- MgGa2GeO6 in R3: r2SCAN mean atomic volume 10 Å³ per atom
- Ruddlesden-Popper Sr3Mo2O7, NSP calculation: r2SCAN+rVV10 mean atomic volume 13 Å³ per atom
- triclinic MgSi2Se5 in P-1: r2SCAN+rVV10 mean atomic volume 25 Å³ per atom
- cubic Nb6VGe in Pm-3: r2SCAN mean atomic volume 17 Å³ per atom
- cubic Ti4Ni3Sn4 in P-43m: r2SCAN mean atomic volume 18 Å³ per atom
- triclinic CoSbF6 in P-1: r2SCAN+U+rVV10 mean atomic volume 14 Å³ per atom
- rhombohedral Co3Cd3In4 in R-3m: r2SCAN mean atomic volume 20 Å³ per atom
- monoclinic CuMn2O3 in Cm: HSE06 mean atomic volume 12 Å³ per atom